Calculated properties

Compound; Space group; Method; Maximum local spin moment [μ_B]
Lu₈CoGa₃; #186; PBE; 0.000